Calculated properties

crystal; symmetry; theory; result
cubic antiperovskite Ba3BiN; -; r2SCAN+rVV10; bulk modulus 41.2 GPa
SrV3(BO3)4; P1; r2SCAN+U; "mh* at 4° from [10−1] 3.7 m_e; mh* at 4° from [101] 7.2 m_e; effective hole mass at 3 degrees from the direction perpendicular to the a–c plane 44 m_e"
Ag2CoCl4; I-42m; r2SCAN+U+rVV10; "opposite-spin valence band edge below the VBM 0.04 eV; onset of opposite-spin states above the bottom of the conduction band 0.04 eV"
Sr2Pd2Pb; C2/c; r2SCAN; "mean Bader basin volume V_Bader of Sr 20.3 Å3; mean Bader basin volume V_Bader of Pd 28.1 Å3; mean Bader basin volume V_Bader of Pb 34.3 Å3"
Cs3NaOs2O9; P63/mmc; r2SCAN; "energy above the convex hull 0.0 meV atom⁻¹; E_coh per atom 4.54 eV per atom; density ρ 6.14 g/cm³; formation energy with SOC -1.547 eV per atom"
RbCoNp2S4; Cmcm; HSE06; calculated electronic band gap 0.08 eV
Cs2PtPo2; Immm; r2SCAN+rVV10 shifted to the HSE06 gap; "RI (long-wavelength limit) 2.70; high-frequency dielectric constant 7.27; refractive index n (λ = 589 nm) 3.35; zero-frequency electronic birefringence Δn(0) 0.833; 589 nm birefringence 1.641; energy at which direct absorption first reaches 1 per micrometre 2.02 eV"
Eu2Cl5; C2/c; r2SCAN+rVV10; volume 25.0 A^3/atom
CaNi3In2; P6/mmm; r2SCAN; volume 17.6 A^3/atom
Mg3InGa4; Pmma; r2SCAN; enthalpy of formation -0.05 eV per atom
NaPaOS2; Cmcm; r2SCAN; volume 20.0 A^3/atom
Co2Ni3Cu; P4/mmm; r2SCAN; net spin moment 0.94 μ_B/atom